Compound & Space group & Case & Theory & Remark & E_form [eV] \\
\hline
CaZr2Zn6 & P6/mmm & neutral Zr vacancy, 27-atom cell, from the pure elements & r2SCAN & doubtful: the cell's symmetry or starting geometry may have kept it from a lower structure & 3.0 \\
BiOsBaO6 & P312, trigonal & neutral Va(O) center, 27-atom cell, from the pure elements & SevenNet-0 (machine-learned potential) & - & 1.4 \\
Ga5P4Sb & Cm, monoclinic & neutral Sb(Ga) center (site 4 of 5), 30-atom cell, from the pure elements & MACE-MPA-0 (machine-learned potential) & - & 1.7 \\
InAu12Pd3 & P4/mmm, tetragonal & neutral Va(Pd) center (site 2 of 2), 32-atom cell, from the pure elements & HSE06 & doubtful: it includes the strain energy of another functional's geometry & 1.0 \\